First-principles data

According to r2SCAN with HSE06 band edges, Be vacancy in BeGeAs2 (I-42d) (in the growth that favours it most) (remark: further charges may be stable) has a formation energy (charge +2, Fermi level at VBM) of 2.53 eV, a formation energy (charge -1, Fermi level at VBM) of 2.26 eV and a formation energy (charge -2, Fermi level at VBM) of 2.85 eV. At the r2SCAN with HSE06 band edges level, a W self-interstitial (W_i) in wurtzite-derived Zn3WN4 (assuming phase equilibrium with the bulk decomposition products) shows a formation energy (charge 0, Fermi level at VBM) of 7.58 eV, a formation energy (charge -1, Fermi level at VBM) of 10.37 eV and a formation energy (charge -2, Fermi level at VBM) of 13.97 eV. At the DD-RSH-CAM level, Nb incorporated on the Hf sublattice (NbHf) in Hf3ZrO8 (No. 1) (1a position with (x, y, z) = (0, 0.5, 0.44)) shows a charge-state transition level (+/0) referenced to the VBM of 4.06 eV, a charge-state transition level (+/0) under the CBM of 2.72 eV, a charge-state transition level (0/-) referenced to the VBM of 4.70 eV and a charge-state transition level (0/-) under the CBM of 2.08 eV. At the r2SCAN+U level, cubic NiO shows a Ni–O nearest-neighbor distance of 2.09 angstrom. At the r2SCAN with HSE06 band edges level, interstitial Ba in Ba2Zr7O16 (R-3) (remark: further charges may be stable) shows an unpaired-electron count n_unp at a net charge of +2 of 0.00 and an unpaired-electron count n_unp at a net charge of +1 of 1. According to r2SCAN with HSE06 band edges, Sb incorporated on the Sn sublattice (SbSn) in Ta2FePtSn2 (No. 122) (remark: further charges may be stable) has a charge-state transition level (+/0) referenced to the VBM of 1.40 eV and a charge-state transition level (+/0) under the CBM of 0.01 eV. At the r2SCAN with HSE06 band edges level, Cd on Cu's site in Cu3PS4 (Pmn21) (site 2a at 0 0.15 0, in the growth that favours it most) shows a formation energy (charge +1, Fermi level at VBM) of 0.12 eV. According to DFT-HSE06, In on Ga's site next to Mn on Ga's site in wurtzite GaN (P63mc) has a pairing energy (Fermi level at the valence band maximum, positive if bound) of 0.11 eV, a pairing energy (Fermi level in the middle of the gap, positive if bound) of 0.13 eV, a pairing energy (Fermi level at the conduction band minimum, positive if bound) of -0.02 eV and a pairing energy (neutral pair from neutral constituents, positive if bound) of 0.13 eV. At the DFT-HSE06 level, BaCaBiI (No. 166) shows a theoretical monolayer band gap of 2.36 eV. According to DFT-r2SCAN, the (0001) surface of C14 SrMg2 (P63/mmc) (ending in Mg over Sr and, on the other side, ending in Sr over 3 Mg) has a mean surface excess energy per unit area of 0.71 J/m2 and a mean direction-averaged surface stress (tensile positive) of 0.6 N/m. According to DFT-r2SCAN, Fe3Al2B2(10-1) surface (No. 10) (Al-terminated, with Fe beneath) has a site-projected magnetic moment of the outermost Fe atoms of 2.17 μ_B. According to r2SCAN+rVV10, As2S3 (No. 166) has a monolayer thickness excluding van der Waals radii of 6.09 angstrom, a strain ε of the layer when freed from the bulk of -0.2 %, an interlayer spacing in the crystal of 9.02 angstrom and a closest atomic contact between neighboring layers of 3.61 angstrom. According to r2SCAN+rVV10, KSbS2(001) surface (No. 15) (S-terminated, with KSb beneath) has a theoretical forbidden gap width at the crystal surface of 1.49 eV. At the DFT-HSE06 level, SbSe2(001) surface (No. 12) (Se-terminated, with Sb beneath, from the bulk band edges) shows an ionization potential of 5.09 eV. According to r2SCAN with HSE06 band edges, Ce incorporated on the Ca sublattice (CeCa) in SrCa3Hf4O12 (No. 6) (1b site (0.98, 0.5, 0.91)) has an unpaired-electron count n_unp at a net charge of +2 of 0.00, an unpaired-electron count n_unp at a net charge of +1 of 1 and an unpaired-electron count n_unp at a net charge of 0 of 2. At the DFT-r2SCAN level, B and Ta on each other's sites in hexagonal TaB2 (charge: 0) shows a formation energy of a close antisite pair of 8.44 eV. According to RPA+ on r2SCAN's orbitals, V migration by the interstitial mechanism in SnO2 (rutile, charge +3, unpaired electrons: 2) (remark: this method missed its lab check) has a ΔEm ([0 0 1] direction) of 0.85 eV. According to DFT-r2SCAN, the (101) surface of PaC2 (I4/mmm) (ending in C over C) has a work function Φ of 6.14 eV. At the DFT-HSE06 level, the Al–Al complex (AlSi–AlSi) in zircon (ZrSiO4) shows a metastable charge-state transition level (0/-) referenced to the VBM of 1.43 eV, a metastable charge-state transition level (0/-) under the CBM of 5.02 eV, a metastable charge-state transition level (-/2-) referenced to the VBM of 0.88 eV and a metastable charge-state transition level (-/2-) under the CBM of 5.57 eV. According to DFT-r2SCAN, Ag2BeGeSe4 (No. 82) has a formation energy relative to the convex hull of 8 meV atom⁻¹, an energy of cohesion of 3.36 eV/atom and a volumetric mass density of 5.53 g/cc. At the DFT-r2SCAN level, D88 V5Si3(0001) surface (terminated by 2 V, with V3Si3 beneath) shows a work function Φ of 3.40 eV. According to DFT-r2SCAN, the (10-10) surface of Nb5Si3 (P63/mcm) (ending in Si over Nb) has a mean in-plane tensile surface stress of 5.2 N/m. According to DFT-HSE06, CoMn2O6 (No. 162) has a theoretical monolayer band gap of 3.00 eV. According to r2SCAN+U, the (100) surface of HfVF6 (Fm-3m) (ending in half a plane of F over HfVF4, 2 F and HfVF4) has a surface LUMO depth below the bulk conduction band minimum of 0.61 eV and a mean in-plane tensile surface stress of 0.3 N/m.